First-principles data

Crystal  Case  Theory  Remark  Lattice thermal conductivity κ_L (300 K, 1e17 defects/cm³) [W/(m·K)]  Lattice thermal conductivity (LTC) with 1 × 10^18 defects/cm^3 at T = 300 K [W/(m·K)]  300 K lattice thermal conductivity at a defect density of 1E19 cm-3 [W/(m·K)]  Phononic thermal conductivity at 300 K with 1 × 10²⁰ defects per cubic centimeter [W/(m·K)]
4H-silicon carbide  W in an interstitial position (Wᵢ), 4H, charge q = 0, isotropic average  r²SCAN + T-matrix and Boltzmann transport  this method missed its lab check  422  378  252  100